BEEF-vdW run on LiAgGa2Te4 in I-42m, tetragonal finished: formation energy = -0.44 eV atom⁻¹
GLLB-SC run on ordered Zn0.25Cd0.75S0.25Se0.5Te0.25 in Cm, monoclinic, uniaxial strain ε = +3% along [010] finished: calculated minimum vertical band gap = 1.321 eV
BEEF-vdW run on LiTlZrF6 in P312, -3% biaxial strain in the (0001) plane finished: mean atomic volume = 17.9 Å^3/atom
MS1 run on copper(I) tetracyanoborate (CuBC4N4) in P-43m, cubic finished: mean atomic volume = 15.8 Å^3/atom
HSE06 hybrid DFT run on SrPdP in P6_3/mmc, hexagonal finished: mean atomic volume = 22.0 Å^3/atom
r2SCAN+rVV10 run on ZrTaSe2Te2 in P3m1, trigonal (remark: without LO-TO splitting) finished: highest-frequency Γ mode without LO–TO splitting = 262 cm⁻¹
MACE-MPA-0 (machine-learned potential) run on Zr3SnSe8 in R-3m (remark: doubtful: it includes the strain energy of another functional's geometry) finished: formation energy = -1.03 eV atom⁻¹
r2SCAN meta-GGA run on NaAgAl2S4 in I-4, tetragonal finished: reciprocal of the direction-averaged inverse hole effective mass = 1.881 m_0
r2SCAN meta-GGA run on LiTiNO in Pmmn, orthorhombic finished: formation energy = -2.24 eV atom⁻¹
PET-MAD-S 1.6 (machine-learned potential) run on Y4N3 in Pm-3m, cubic finished: mean atomic volume = 17.1 Å^3/atom
DFT-LDA run on LuCoIrGe2 in I-4m2, tetragonal, +0.75% (001) biaxial strain finished: DOS within ~0.2 eV of EF = 0.529 states/eV per atom
optB88-vdW run on InAg in P6_3/mmc, hexagonal finished: formation energy = 0.02 eV atom⁻¹
DFT-LDA run on ZrGeO4 in Cmmm finished: me* = 0.37 m_0
PET-OMat-S (machine-learned potential) run on Ca2Mg3Pd2 in C2/m, monoclinic, +2% (001) biaxial strain finished: mean atomic volume = 23.7 Å^3/atom
DFT-LDA run on Pb3Ge5 in Pmm2, orthorhombic finished: Debye temperature ΘD from the average sound velocity = 204.6 K
HSE06 hybrid DFT run on Zr5Mo in C2/m, monoclinic finished: formation energy = 0.04 eV atom⁻¹